Simulation summary

amorphous SiO2 with a surface OH density of 4.1 nm⁻², band of the Si-O stretch of OH bonded to Hf and Si (one mode per cell) at the reacting site before the step (O)2HfCl2* + H2O → (O)2HfCl(OH)* + HCl (earlier: HfCl4 binds at O-H and loses Cl as HCl, then the grafted group loses Cl as HCl to another O-H), supercell cross-section 1.5 nm² by rev-vdW-DF2 (remark: such values missed their lab check in r2SCAN+rVV10; one small patch, and a learned potential made the glass) → harmonic wavenumber 780 cm-1